{"compound": "H interstitial in an amorphous Al2O3 stack sandwiched between TiN(001) electrodes, with 5.2 more O atoms per nm²", "system": "3.2 Å inside the electrode from interface 1, 8.6×10¹³ per cm²", "method": "DFT-PBEsol", "remark": "one site in one model", "Bader charge of the H atom [e]": -0.33}